DFT results

SnPb3Cl8 (space group Cm)
functional: TM
remark: doubtful: it includes the strain energy of another functional's geometry
energy of mixing from PbCl2 and SnCl2 in the P21/m structure: 1.881 meV/atom